Computed values

ωB97M-V/C-PCM//B3LYP-D4 run on Si–N bond-breaking reaction between H2F3⁻ and a cluster mimicking silicon nitride (Si(NH2)3-N(SiH3)2) under aqueous conditions, 3 additional explicit H₂O, etchant at 1 mol L⁻¹, associative reaction path (remark: this method missed its lab check) finished: Gibbs energy of the reactant complex relative to the separated reactants (25 °C) = 15.8 kJ/mol, Gibbs energy of the first transition state relative to the separated reactants (Si-F forms, 25 °C) = 40.3 kJ/mol, Gibbs energy of the first intermediate relative to the separated reactants (adduct, 25 °C) = -19.4 kJ/mol, Gibbs energy of the second intermediate relative to the separated reactants (adduct, 25 °C) = 29.8 kJ/mol, Gibbs energy of the third transition state relative to the separated reactants (Si-N breaks, 25 °C) = 35.2 kJ/mol, Gibbs energy of the product complex relative to the separated reactants (25 °C) = -60.2 kJ/mol
ωB97M-V/SMD//B3LYP-D4 run on the aqueous cleavage of the Ge-Si bond of Ge(GeH3)(SiH3)(OH)-SiH3 (a cluster model of SiGe) by water, 3 further explicit waters, in pure water, direct path with no adduct (remark: this method missed its lab check) finished: Gibbs energy of the reactant complex relative to the separated reactants (25 °C) = 14.6 kJ/mol, Gibbs energy of the transition state relative to the separated reactants (Ge-O forms, Ge-Si breaks and H transfer, 25 °C) = 165.8 kJ/mol, Gibbs energy of the product complex relative to the separated reactants (25 °C) = -0.2 kJ/mol
ωB97M-V/SMD//B3LYP-D4 run on the aqueous cleavage of the Si-N bond of SiH(NH2)2-NHSiH3 (a cluster model of hydrogen-rich nitride or polysilazane) by water (helped by H3PO4), 3 further explicit waters, etchant at 1 mol/L, associative path (remark: this method missed its lab check) finished: Gibbs energy of the reactant complex relative to the separated reactants (25 °C) = -2.3 kJ/mol, Gibbs energy of the first transition state relative to the separated reactants (Si-O forms, 25 °C) = 4.4 kJ/mol, Gibbs energy of the first intermediate relative to the separated reactants (adduct, 25 °C) = -29.9 kJ/mol, Gibbs energy of the second transition state relative to the separated reactants (2 H transfers, 25 °C) = -2.7 kJ/mol, Gibbs energy of the second intermediate relative to the separated reactants (adduct, 25 °C) = -67.5 kJ/mol, Gibbs energy of the third transition state relative to the separated reactants (Si-O forms, 25 °C) = -28.0 kJ/mol
ωB97M-V/SMD//B3LYP-D4 run on aqueous cleavage of the Si-N bond of SiF3-NHSiH3 (a cluster model of silicon nitride) by water (helped by acetic acid), 3 additional explicit H₂O, etchant at 1 mol L⁻¹, associative reaction path (remark: this method missed its lab check) finished: Gibbs energy of the reactant complex relative to the separated reactants (25 °C) = 20.6 kJ/mol, Gibbs energy of the first intermediate relative to the separated reactants (adduct, 25 °C) = 6.2 kJ/mol, Gibbs energy of the second intermediate relative to the separated reactants (adduct, 25 °C) = 7.1 kJ/mol, Gibbs energy of the third transition state relative to the separated reactants (2 H transfers, 25 °C) = 24.9 kJ/mol, Gibbs energy of the third intermediate relative to the separated reactants (adduct, 25 °C) = -15.2 kJ/mol, Gibbs energy of the product complex relative to the separated reactants (25 °C) = -46.8 kJ/mol